Simulation summary

cubic AuIn2 intermetallic (Fm-3m), under +5.4% shear between [001] and [110] | HSE06 (remark: doubtful: the k-mesh, or the interpolation on it, may be too coarse) | electronic DOS in a window of about ±0.2 eV centered on the Fermi energy: 0.307 states/eV per atom | mean magnitude of the group velocity on the Fermi surface: 13.16 10⁵ m/s
monoclinic ordered Ta0.2Nb0.8Ru (P2/m), pressurized to 7.5 GPa | PBEsol | electronic DOS in a window of about ±0.2 eV centered on the Fermi energy: 0.651 states/eV per atom
orthorhombic TaPt2 intermetallic (Immm) | vdW-DF-cx | electronic DOS in a window of about ±0.2 eV centered on the Fermi energy: 0.527 states/eV per atom | mean magnitude of the group velocity on the Fermi surface: 6.017 10⁵ m/s
tetragonal cadmium tin sulfide (CdSn2S3) (I4/mmm) | LDA | electronic DOS in a window of about ±0.2 eV centered on the Fermi energy: 0.058 states/eV per atom
tetragonal ordered Cr4In0.5Ga0.5 (P4/m), under +4.5% shear between [110] and [001] | r²SCAN+SOC | electronic DOS in a window of about ±0.2 eV centered on the Fermi energy: 0.107 states/eV per atom | maximum atom-resolved spin moment: 2.346 μ_B | maximum magnitude of the site-projected orbital moment: 0.010 μ_B
trigonal Cu2Al3 intermetallic (P-3m1) | MGGAC | electronic DOS in a window of about ±0.2 eV centered on the Fermi energy: 0.204 states/eV per atom
hexagonal lanthanum copper germanide (LaCuGe) (P-6m2), (0001) plane strained biaxially by +1.5%, remaining dimensions unchanged | r2SCAN | electronic DOS in a window of about ±0.2 eV centered on the Fermi energy: 0.515 states/eV per atom | mean magnitude of the group velocity on the Fermi surface: 2.497 10⁵ m/s | elastic strain energy: 6.720 meV per atom | average of the two in-plane principal stresses (tension taken as positive): 3.151 GPa
trigonal Nb1 Se2 Te2 Ti1 (P3m1) | r²SCAN+rVV10 | electronic DOS in a window of about ±0.2 eV centered on the Fermi energy: 0.571 states/eV per atom
FeIr8 (I4/mmm) | MVS | electronic DOS in a window of about ±0.2 eV centered on the Fermi energy: 0.829 states/eV per atom | spin polarization near the Fermi level: 17.71 % | maximum atom-resolved spin moment: 3.163 μ_B
rhombohedral Bi3 Ga4 P1 (R3m) | optB88-vdW | electronic DOS in a window of about ±0.2 eV centered on the Fermi energy: 0.109 states/eV per atom
tetragonal Fe4Ir intermetallic (I4/m), (100) biaxial strain, ε = -1.2% | PBEsol | electronic DOS in a window of about ±0.2 eV centered on the Fermi energy: 0.977 states/eV per atom | spin polarization near the Fermi level: 1.25 % | maximum atom-resolved spin moment: 2.391 μ_B | average of the two in-plane principal stresses (tension taken as positive): -3.892 GPa
molybdenum rhenium sulfide (MoReS4), freestanding sheet | optB88-vdW | electronic DOS in a window of about ±0.2 eV centered on the Fermi energy: 0.568 states/eV per atom
Sb (P63/mmc) | PBEsol | electronic DOS in a window of about ±0.2 eV centered on the Fermi energy: 0.665 states/eV per atom | mean magnitude of the group velocity on the Fermi surface: 11.21 10⁵ m/s
tetragonal yttrium cobalt nickel silicide (Y2CoNi4Si3) (P-4m2), pressurized to 6 GPa | r2SCAN | electronic DOS in a window of about ±0.2 eV centered on the Fermi energy: 0.615 states/eV per atom | spin polarization near the Fermi level: -11.63 % | maximum atom-resolved spin moment: 1.898 μ_B
rhombohedral Zr2IrRu3 intermetallic (R-3m), (0001) biaxial strain, ε = +1.5% | LDA (remark: doubtful: the average over energy may be far from the value at the Fermi level itself, and can even change the other way) | electronic DOS in a window of about ±0.2 eV centered on the Fermi energy: 1.187 states/eV per atom
rhombohedral Ir3In4 intermetallic (R-3m) | HSE06 | electronic DOS in a window of about ±0.2 eV centered on the Fermi energy: 0.372 states/eV per atom